Simulation summary

| compound | functional | remark | ΔE for moving the solute from its most stable bulk Cu site to the segregation site (negative = downhill) [eV] |
|---|---|---|---|
| C diffusion along the Σ9 (111)/(-1-15)[1-10] asymmetric tilt grain boundary in fcc Cu | RPBE | the same calculation in r2SCAN missed its lab check; metastable, as the host can rebuild around the defect | -0.48 |